Calculated properties

| Compound | Symmetry | Method | Remark | Enthalpy of formation [eV/atom] |
|---|---|---|---|---|
| SnGeS2 | P4/mmm | DFT (PBE) | - | -0.3 |
| PbTe3S | Cm | DFT-LDA | - | -0.1 |
| SnMo2ReS8 | P-6m2 | PET-OMat-S (machine-learned potential) | doubtful: it includes the strain energy of another functional's geometry | -0.4 |
| TaZr3N4 | R-3m | WC | doubtful: it includes the strain energy of another functional's geometry | -1.7 |